Within MACE-MPA-0+D3(BJ) (machine-learned potential), Ti4FeRu3Al8 in P-43m is found to have a volume of 14.0 Å³/atom.
Pd3Au3InSb in Pm, no. 6 was studied in DFT (PBEsol), where its volume equals 17.0 Å³/atom.
Within PET-OMat-S (machine-learned potential), NiCu6Ru2 in Immm, no. 71 is found to have a volume of 12.3 Å³/atom.
Within DFT (PBEsol), Pb4SnSe3Te2 in Cm is found to have a volume of 29.9 Å³/atom.
Sc2InN in Cmcm, no. 63 was studied in DFT (r2SCAN), where its volume equals 16.9 Å³/atom.
ordered MgSe0.125Te0.875 in Pmm2, no. 25 was studied in B3LYP, where its volume equals 33.7 Å³/atom.
Within hybrid DFT (HSE06), Ta5Pd in P-1, no. 2 is found to have a volume of 17.5 Å³/atom.
Within DFT (r2SCAN), Ru4Rh3Ni in P-6m2 is found to have a volume of 13.3 Å³/atom.
Within DFT (PBEsol), SrMgC4 in C2/m, no. 12 is found to have a volume of 15.1 Å³/atom.
Hf2Zr2CN in C2 was studied in DFT (r2SCAN), where its volume equals 16.4 Å³/atom.
WCu5PtNi in I4mm, no. 107 was studied in MACE-MPA-0 (machine-learned potential), where its volume equals 12.9 Å³/atom.
Within PET-MAD-S 1.6 (machine-learned potential), Mg2Hf2Pt3 in Cm, no. 8 is found to have a volume of 18.5 Å³/atom.
Pd2TeSe6 in P-31m, no. 162 was studied in DFT (PBEsol), where its volume equals 20.8 Å³/atom.
Within MACE-MPA-0 (machine-learned potential), Hf2PdNiSi2 in R3m, no. 160 is found to have a volume of 17.2 Å³/atom.
Within MACE-MPA-0 (machine-learned potential), BaPtAuBiSb in P21/m is found to have a volume of 27.2 Å³/atom.
Ti12CuNi3 in I4/mmm, no. 139 was studied in DFT (r2SCAN), where its volume equals 15.3 Å³/atom.
Within DFT (LDA), TiCuNi4 in R3m, no. 160 is found to have a volume of 11.1 Å³/atom.
SrNiSO2 in Cmcm, no. 63 was studied in DFT (r2SCAN), where its volume equals 15.1 Å³/atom.
Within MACE-MPA-0 (machine-learned potential), Ba2SnSiS6 in C2 is found to have a volume of 28.2 Å³/atom.
Within DFT (PBEsol), Ca4In2O in I41/amd is found to have a volume of 23.2 Å³/atom.
AuTe2Br in P1, no. 1 was studied in rVV10, where its volume equals 31.2 Å³/atom.
Within DFT (r2SCAN), Ta5Mo4Ni in P4/mmm, no. 123 is found to have a volume of 16.2 Å³/atom.
Ti2CrIr in P4/mmm, no. 123 was studied in MACE-MPA-0 (machine-learned potential), where its volume equals 14.3 Å³/atom.
PtNi2Cu3 in P3m1, no. 156 was studied in EAM (force field), where its volume equals 11.9 Å³/atom.